Simulation summary

1. orthorhombic titanium orthosilicate (TiSiO4) (space group Cmmm): PBEsol average electron effective mass 0.83 m₀
2. orthorhombic O5SbTa (space group Amm2): PBEsol average electron effective mass 0.47 m₀
3. HfTi3O8 (space group Cmmm), +2% uniaxial strain along [100], other dimensions held: PBE (remark: doubtful) average electron effective mass 0.91 m₀
4. RuO4 (space group C2/c), -1.5% biaxial strain in the (100) plane: r2SCAN average electron effective mass 2.31 m₀
5. rhombohedral AlGa2InO6 (space group R3): LDA (VWN) average electron effective mass 0.25 m₀
6. tetragonal Hf2O6PbSr (space group P4/mmm): PBE (remark: doubtful) average electron effective mass 0.83 m₀
7. Ag2Mg2CS (space group P4mm): PBEsol average electron effective mass 0.12 m₀
8. orthorhombic O6Sr2TiZr (space group Pmm2), 2 GPa: WC average electron effective mass 1.48 m₀
9. LaInTe3 (space group P3m1): LDA average electron effective mass 0.44 m₀
10. orthorhombic O2SnZn (space group Imma): r2SCAN+rVV10 (remark: doubtful) average electron effective mass 0.25 m₀
11. SnSi13 (space group R3): SCAN average electron effective mass 0.26 m₀
12. rhombohedral Al2N7Y5 (space group R-3m): PBE (remark: doubtful: the gap is so narrow that the bands may be inverted) average electron effective mass 0.24 m₀